First-principles data

Compound; Symmetry; Theory; Result
Y₄SbTe₃; I4/mmm, No. 139; r2SCAN+rVV10; magnetic moment per atom 0.00 μB/atom
AgMgFeF6; P-31c; HSE; calculated bandgap energy 3.79 eV